Simulation summary

| compound | case | method | remark | E_ads of the molecule (negative = bound) [eV] |
|---|---|---|---|---|
| bare TiN(100) | H2 adsorbed, 1.16 nm² cell | optB88-vdW//r2SCAN+rVV10 | not checked against measurements | -0.13 |